First-principles data

According to r2SCAN+rVV10 with HSE06 band edges + a polaron self-interaction correction, a hafnium-on-aluminum substitution (HfAl) in tetragonal ordered AlSb₀.₅As₀.₅ in P4̄m2, No. 115 (chemically ordered alloy) (remark: such peaks were too low in GaN; this method missed its lab check on levels) has an emission peak energy for radiative hole capture in charge state 0 of 1.00 eV.